First-principles data

| Formula | Symmetry | Case | Functional | Remark | Result |
|---|---|---|---|---|---|
| wurtzite GaN | P63mc | Pt on Ga's site, neutral, 3 unpaired electrons, 1e20 defects/cm³ | HSE06 (partly with r²SCAN force constants) + T-matrix and Boltzmann transport | the same calculation in r2SCAN missed its lab check; leaves out scattering by the defect's spin or reorientation | κ_lat perpendicular to c at room temperature 97.2 W/(m K); κ_L ∥ c at room temperature 95.0 W/(m K) |
| cubic boron phosphide | - | phosphorus monovacancy (V_P), defect charge of +1 | DFT-PBEsol | from a small supercell, whose images affect the defect strongly; a lower structure may have been missed; this charge state may not be the stable one | boron–vacancy separation for the 4 closest boron atoms 2.10 Å |
| first intermediate in the aqueous cleavage of the Si-O bond of Si(NHSiH3)(OSiH3)(OH)-OSiH3 (a cluster model of silicon oxynitride) by HF | - | 3 further explicit waters, etchant at 1 mol/L, associative path; at this point: adduct | ωB97M-V/SMD//B3LYP-D4 | - | Wiberg bond index (WBI) for the Si-O bond to the departing group 0.48; partial charge on the central Si from IAO population analysis 1.86 e; IAO atomic charge on the departing O atom -0.98 e; WBI of the newly formed Si–F bond 0.48 |
| gas-phase dissociative ionization e⁻ + Ru(MeCp)H → Ru(MeCp)⁺ + H + 2 e⁻ | - | - | r²SCAN-D4//ωB97X-D3(BJ) | not checked against measurements | 0 K thermochemical threshold energy 8.83 eV |
| zinc-blende Si0.5Ge0.5 | - | substitutional P on the Ge site adjacent to substitutional B on the Ge site, ordered alloy, charge state 0 | DFT-r2SCAN | such values missed their lab check; one k-point can split like atoms by about 0.3 eV | ΔE_B(Ge 2p) relative to the perfect crystal (initial state, mean of 4 atoms 3.3 Å from the defect centre) 0.04 eV; ΔE_B(Ge 2p) relative to the perfect crystal (initial state, mean of 2 atoms 4.3 Å from the defect centre) -0.06 eV; ΔE_B(Ge 2p) w.r.t. perfect bulk (initial-state approx., 1 atom, 5.1 Å from defect center) -0.08 eV; ΔE_B(Ge 2p) relative to the perfect crystal (initial state, mean of 3 atoms 5.2 Å from the defect centre) 0.12 eV; ΔE_B(Ge 2p) w.r.t. perfect bulk (initial-state approx., 1 atom, 5.9 Å from defect center) 0.18 eV |
| amorphous In-Ga-Zn oxide (In:Ga:Zn = 4:2:3) | - | O atom (bonded to 2 In, 1 Ga and 1 Zn; 2.47 Å from the defect) at an O vacancy (charge 0; the missing O was bonded to 2 In and 2 Zn; nearest metals In at 2.1 Å, Zn at 2.1 Å, Zn at 2.6 Å, In at 3.2 Å and In at 3.5 Å) | DFT-r2SCAN | not checked against measurements; a learned potential made the glass; it may ionize in a larger cell; includes a lasting rearrangement of the glass; with the core hole its sign may differ | initial-state ΔBE(O 1s) vs. the O mean in the defect-free film 0.09 eV; initial-state contribution to the O 1s binding energy shift, referenced to the same atom with no defect present 0.31 eV |
| lanthanum and scandium co-doped monoclinic HfO2 (P21/c) on 3.12% and 3.12% of cation sites respectively, with 1.56% of O sites vacant for charge compensation | - | stress-free, Hf30LaScO63 SQS supercell, one configuration | DFT (LDA) | not checked against measurements | smallest pseudocubic lattice constant 5.060 Å; intermediate-length cell edge in the pseudocubic setting 5.154 Å; longest pseudocubic lattice constant 5.224 Å |
| amorphous In-Ga-Zn-O (In:Ga:Zn = 2:1:1) | - | O atom (bonded to 4 In at 2.08 to 2.36 Å), defect-free, melt-quenched sample 1 | HSE06 on r²SCAN geometries | such values missed their lab check; a learned potential made the glass; the sign means little, as η is near 1 | ¹⁷O NMR quadrupolar coupling parameter C_Q -1.97 MHz |
| free pair of neutral aluminum and bromine atoms | - | energies in the center-of-mass system, classical scattering by the repulsive branch of the lowest state identified | scalar-relativistic PBE0 | not checked against measurements | momentum-transfer cross section at 100 eV 3.51 Å²; momentum-transfer cross section at 300 eV 1.96 Å²; momentum-transfer cross section at 1000 eV 0.976 Å²; momentum-transfer cross section at 3000 eV 0.446 Å² |
| interstitial H in amorphous In-Sn-Zn oxide (In:Sn:Zn = 3:1:2) | - | charge -1, with H bonded to In at 1.84 Å, In at 2.30 Å, and 2.48 Å from the nearest O | DFT-r2SCAN | a learned potential made the glass; this method's wavenumbers just missed their lab check | frequency of the highest harmonic H mode 1440 cm-1; net charge on H by Bader partitioning -0.47 e |
| cubic cobalt | Fm-3m | O at an interstitial site, 1 bar O2 atmosphere, ferromagnetic host, assuming solid solution only with no compound formed | r²SCAN on rescaled RPBE geometries | the same calculation in RPBE missed its lab check on heats of solution; this functional tends to overestimate metals' moments | log₁₀ c_eq (dissolved O atoms per host atom, T = 400 °C) -2.5; log₁₀ c_eq (dissolved O atoms per host atom, T = 800 °C) -3.2 |
| atomic F adsorbed on Ir(211) precovered with 16.4 B per nm² | - | 1.09 nm² cell | RPBE//rev-vdW-DF2 | the same calculation in rev-vdW-DF2 missed its lab check on clean surfaces | adsorbate binding energy (negative = attractive) -5.04 eV; ΔΔE_ads vs. clean surface (positive = weaker binding) -1.25 eV |
| doubly H-occupied O vacancy in a-InGaZnO4 (quench rate 3×10¹² K/s) | - | site-averaged value | DD-PBE0 | a learned potential made the glass; not checked against measurements | insertion energy per H into the vacancy from H2 gas, empty charge state 0, filled charge state 0, E_F = CBM (negative means favourable) 0.19 eV; insertion energy per H into the vacancy from H2 gas, empty charge state +2, filled charge state 0, E_F = CBM (negative means favourable) -0.23 eV |
| baddeleyite-type hafnium oxide | - | substitutional Cu on the Hf site, total magnetic moment 2 μB for q = -1 and 1 μB for q = -2, metastable configuration at q = -1 | DD-r²SCAN | from an extrapolated curve; such barriers missed their lab check, and real ones can be far lower | electron capture barrier E_b (classical, CCD, initial charge state q = -1) 1.90 eV |
| gas-phase dissociation BH2(NEt2) → BH2 + NEt2 | - | - | PBE0-D3(BJ)//ωB97X-D3(BJ) | not checked against measurements | bond strength (BDE, 0 K) 5.45 eV |
| thermal atomic layer deposition of Mo3Si from MoO2Cl2 followed by SiH3CH3 on the Si-terminated Mo3Si(110) surface | - | doses: 10 Pa for 2 s then 100 Pa for 10 s, with 5 s purges | a mean-field microkinetic model on optB88-vdW//rev-vdW-DF2 (worse than guessing on published processes) | this model missed its lab check; some by-products' volatility is assumed; saturation is unsure, as dense layers rebuild the surface; self-limited growth, off the film's composition, with solid C favoured | net areal density of Mo atoms added per cycle at 400 °C 4.0 atoms/nm²; net areal density of Si atoms added per cycle at 400 °C 8.1 atoms/nm² |
| bare W(110) | - | S atom (bonded to H and C, and to 2 W of the surface) of intact adsorbed MeSH, coverage 0.88 per nm² | r²SCAN ΔSCF on r²SCAN+rVV10 geometries | its lab check passed, but had no case like this; at best metastable, as a reacted form is lower | sulfur 2p3/2 electron binding energy below the Fermi level after calibration against a single experimental peak 164.22 eV |
| RhAl | Pm-3m | free-standing 1.46 nm diameter [100] nanowire, 38 atoms per repeat, as Al19Rh19 | PBEsol on rescaled r²SCAN geometries | not checked against measurements | energy ΔE above the bulk crystalline phase (T = 0 K) 0.558 eV/atom; energy relative to bulk, normalised to the nominal surface area (T = 0 K) 2.49 J/m² |
| aqueous conversion of [Ce(HO2)3(H2O)4]⁺ (roughly bicapped square antiprismatic, singlet, ligand bound by 3 O and 3 OH, protonated at coordinated O ×3) to [Ce(HO2)3(H2O)3]⁺ (tricapped trigonal prismatic, singlet, ligand bound by 3 O and 3 OH, protonated at coordinated O ×3) | - | balanced by liquid water; ligand, in any protonation state: peroxide | r²SCAN-D4/SMD//B3LYP-D4 with no outer waters | not checked against measurements | standard Gibbs energy change (ΔG°, 25 °C) 2.5 kJ/mol |
| alpha-quartz silica | P3221 | substitutional Pt on the Si site, charge state +1, total spin 1/2, approximate point group C2 | PBEsol on HSE06 geometries | the ground state is unsure | total net spin on oxygen atoms 0.59 electrons; total net spin on platinum atoms 0.41 electrons; total net spin on silicon atoms 0.01 electrons |
| rutile vanadium dioxide | P42/mnm | - | optB88-vdW//rev-vdW-DF2 | not checked against measurements; has imaginary modes; open d shells are described poorly without a U | Δ_fH at T = 298 K, harmonic, referenced to V(s) + O2(g) at p(O2) = 1 bar -2.606 eV/atom |
| gas-phase reaction Ga(SH)3 → Ga(SH)2 + SH | - | - | PBE0-D3(BJ) | - | length of the Ga-S bond to the dissociating ligand before dissociation 2.186 Å; total bond order to the leaving ligand (Wiberg-Mayer analysis) 1.07; relaxed force constant of the bond that breaks 219 N/m; net charge on the dissociating ligand in the undissociated reactant from Bader analysis -0.43 e; electronic dissociation energy to frozen fragments 348 kJ/mol |
| clean NiSi(010) (Pnma setting, b the shortest axis) | - | S atom (bonded to 2 Si and Ni of the surface) of adsorbed atomic S, 0.89 nm⁻² coverage | PBEsol ΔSCF on r²SCAN+rVV10 geometries | its lab check passed, but had no case like this; the thin slab distorts; the surface is metastable, as it has a lower form; a bond of the surface opens | sulfur 2p3/2 electron binding energy below the Fermi level after calibration against a single experimental peak 161.89 eV |
| fluorinated wz-ZnO(10-10), 11.9 F nm⁻² | - | ligand transfer F* + SiCl(CH3)3 → Cl* + SiF(CH3)3, which hands Cl to a top Zn atom (originally bonded to 4 F and 1 O), simulation cell with a 1.34 nm² cross-section parallel to the surface | HSE06-D3(BJ)//r²SCAN+rVV10 | r2SCAN+rVV10 missed its lab check on barriers; the surface is metastable, as it has a lower form | intrinsic activation energy (relative to the adsorbed reactant) 0.71 eV; transition state energy with respect to the separated reactants 0.05 eV; transition-state energy relative to the adsorbed products 1.12 eV; overall activation barrier including product desorption (maximum energy increase from any state to a subsequent one) 0.71 eV |
| amorphous In-Ga-Zn oxide (In:Ga:Zn = 4:1:1) | - | In atom (bonded to 6 O; 3.02 Å from the defect) at interstitial H (charge -1; as H on metal; nearest metals Zn at 1.7 Å, In at 2.3 Å, In at 2.4 Å, In at 2.5 Å and In at 3.0 Å) | HSE06 on r²SCAN geometries | such values missed their lab check, which had only other elements; a learned potential made the glass; usually not the lowest form at this charge; includes a lasting rearrangement of the glass; the sign means little, as η is near 1 | QCC C_Q for In-115 -121 MHz |
| amorphous In-Ga-Zn-O (In:Ga:Zn = 1:4:1) | - | O atom (of a hydroxyl; neighbours Ga at 1.96 Å (which has 5 O), In at 2.26 Å (6 O); H at 0.993 Å; 0.99 Å from the defect) at interstitial H (charge -1; as a hydroxyl; nearest metals Ga at 2.6 Å, In at 2.7 Å, In at 2.8 Å, In at 2.9 Å and Zn at 2.9 Å) | DFT-r2SCAN | not checked against measurements; a learned potential made the glass; metals trap two of the electrons, and in HSE06 such forms are almost never as stable as charge +1; includes a lasting rearrangement of the glass; without the cell's charged background, about 0.2 eV higher per unit of positive charge; with the core hole its sign may differ | initial-state ΔBE(O 1s) vs. the O mean in the defect-free film -0.39 eV; initial-state contribution to the O 1s binding energy shift, referenced to the same atom with no defect present 0.55 eV |
| 4H-silicon carbide | - | Ta at an interstitial site | DFT-r2SCAN | the spin is unsure; a lower state may be missing | local magnetic moment on the Ta atom in charge state +2, within its PAW sphere 0.40 μB; local magnetic moment on the Ta atom in charge state 0, within its PAW sphere 0.34 μB |
| magnesium oxide | - | As_i diffusion, path: the lowest for long-range travel, charge -1 | DFT-PBEsol | not checked against measurements | activation energy for migration 0.94 eV; migration volume ΔV_m = ∂E_m/∂P 3.6 Å³; minimum ∂E_m/∂ε_biax over orientations, (001) plane, tensile strain positive -166 meV/%; biaxial strain sensitivity of the activation energy for migration, (001) plane, tension positive, signed maximum over orientations 9 meV/%; smallest signed change in migration barrier per unit tensile strain over all orientations, uniaxial stress along [110] -163 meV/%; (∂E_m/∂ε)_max over orientations, uniaxial stress along [110], tension positive 7 meV/% |
| amorphous In-Ga-Zn oxide (In:Ga:Zn = 2:2:1) | - | O atom (bonded to 3 In; to 4 In without the defect; 3.46 Å from the defect) at interstitial H (charge -1; as a hydroxyl; nearest metals Ga at 2.6 Å, In at 2.6 Å, Ga at 2.6 Å, In at 2.7 Å and Ga at 3.1 Å) | LAK on r²SCAN geometries | such values missed their lab check; a learned potential made the glass; it may ionize in a larger cell; metals trap two of the electrons, and in HSE06 such forms are almost never as stable as charge +1 | ¹⁷O NMR quadrupolar coupling parameter C_Q -3.10 MHz |
| tetragonal copper dialuminide | I4/mcm | V_Al–H complex, H coordinated by 2 Al | DFT-r2SCAN | not checked against measurements | interstitial H–vacancy binding energy without zero-point correction (positive = attractive) 0.29 eV; ZPE-corrected binding energy of interstitial hydrogen to the vacancy (positive for attraction) 0.29 eV |
| bare Ru(0001) | - | ordered monolayer of the carboxylic acid C13H23F3O2 (R-COOH → RCOO* + ½ H2, R = 12,12,12-trifluorododecyl), 4.54 molecules per nm², 2 per cell | r²SCAN+rVV10 on rev-vdW-DF2 geometries | this kind of calculation missed its lab check; such changes were mostly too negative | work function shift ΔΦ on coating 0.38 eV |
| cleavage of CHOH* into CH* and OH* on MnP-type RhSi(011) terminated by Si (axis convention b < a < c) | - | - | RPBE//rev-vdW-DF2 | - | forward activation barrier from the adsorbed reactant 0.61 eV |